r2SCAN with spin–orbit coupling predicts that Ag4Hg3Sn2Se9 (P1) (remark: The undoped crystal's own electrons and holes change the coefficient by 10 μV/K or more up to 10¹⁸ per cm³ at 600 K and up to 10¹⁹ at 900 K, and the second set's often at heavier doping and lower temperature too. Those values, of which some even have their sign reversed, hang on the gap, and on giving electrons and holes the same relaxation time. r2SCAN usually makes a gap too narrow. HSE06 gives these bands a gap of 0.95 eV) has a σ/τ (undoped, 300 K) of 6.7e-05 ×10¹⁸ per Ω m s, a σ/τ (undoped, 600 K) of 0.032 ×10¹⁸ per Ω m s and a σ/τ (undoped, 900 K) of 0.31 ×10¹⁸ per Ω m s. r2SCAN with spin–orbit coupling predicts that ZrNiSi (Pnma) (remark: The undoped crystal's own electrons and holes change the coefficient by 10 μV/K or more up to 10²¹ per cm³ at 300 K, up to 10²¹ at 600 K and up to 10²¹ at 900 K, and the second set's often at heavier doping and lower temperature too. Those values, of which some even have their sign reversed, hang on the overlap, and on giving electrons and holes the same relaxation time. HSE06 gives these bands no gap) has a σ/τ (undoped, 300 K) of 28 ×10¹⁸ per Ω m s, a σ/τ (undoped, 600 K) of 34 ×10¹⁸ per Ω m s and a σ/τ (undoped, 900 K) of 43 ×10¹⁸ per Ω m s. r2SCAN with spin–orbit coupling gives Ca2Sb2O2Se3 (C2/m, No. 12) (remark: The undoped crystal's own electrons and holes change the coefficient by 10 μV/K or more up to 10¹⁸ per cm³ at 600 K and up to 10¹⁹ at 900 K, and the second set's often at heavier doping and lower temperature too. Those values hang on the gap, and on giving electrons and holes the same relaxation time. r2SCAN usually makes a gap too narrow. HSE06 gives these bands a gap of 0.63 eV) a σ/τ (undoped, 300 K) of 0.00071 ×10¹⁸ per Ω m s, a σ/τ (undoped, 600 K) of 0.11 ×10¹⁸ per Ω m s and a σ/τ (undoped, 900 K) of 0.75 ×10¹⁸ per Ω m s. HSE06 with spin–orbit coupling predicts that Sb2SeS2 (Pnma) has a σ/τ (undoped, 600 K) of 0.0073 ×10¹⁸ per Ω m s and a σ/τ (undoped, 900 K) of 0.16 ×10¹⁸ per Ω m s.